DFT results

formula	symmetry	case	functional	remark	result
4H-SiC	-	complex of the O interstitial and a N substitutional on C, global-minimum configuration found for each charge state	r2SCAN	not checked against measurements	minimum principal component of the elastic dipole tensor, charge state +1, Fermi level at the valence band maximum (positive for expansion) -3.7 eV; middle eigenvalue of the elastic dipole tensor, charge state +1, EF at the valence band maximum (positive for lattice expansion) 4.3 eV; highest elastic dipole principal value for the defect with charge +1, Fermi level at the top of the valence band (expansion positive) 29.9 eV
wurtzite AlN	P63mc	Ti on Al's site next to interstitial H, in its lowest form at each charge	DD-r2SCAN	not checked against measurements	minimum principal component of the elastic dipole tensor for q = 0 (positive = expansive) 6.7 eV; median of the three elastic dipole tensor eigenvalues for the defect with charge 0 (positive when the crystal tends to expand) 7.8 eV; elastic dipole tensor, max. principal value (q = 0, > 0 for expansion) 8.4 eV
diamond cubic Si	Fd-3m	Mg on Si's site, in its lowest form at each charge	r2SCAN	-	minimum principal component of the elastic dipole tensor for q = 0 (positive = expansive) 4.5 eV; median of the three elastic dipole tensor eigenvalues for the defect with charge 0 (positive when the crystal tends to expand) 5.3 eV; elastic dipole tensor, max. principal value (q = 0, > 0 for expansion) 11.1 eV
monoclinic HfO2	P21/c	interstitial Ti, in its lowest form at each charge	r2SCAN	the supercell may bias an open shell's anisotropy; not checked against measurements	minimum principal component of the elastic dipole tensor, charge state +3, Fermi level at the valence band maximum (positive for expansion) -2.0 eV; middle eigenvalue of the elastic dipole tensor, charge state +3, EF at the valence band maximum (positive for lattice expansion) 12.8 eV; highest elastic dipole principal value for the defect with charge +3, Fermi level at the top of the valence band (expansion positive) 25.0 eV
GaN	-	complex of the F interstitial and a P substitutional on N, global-minimum configuration found for each charge state	r2SCAN	not checked against measurements	minimum principal component of the elastic dipole tensor, charge state +3, Fermi level at the valence band maximum (positive for expansion) 19.4 eV; middle eigenvalue of the elastic dipole tensor, charge state +3, EF at the valence band maximum (positive for lattice expansion) 33.9 eV; highest elastic dipole principal value for the defect with charge +3, Fermi level at the top of the valence band (expansion positive) 46.0 eV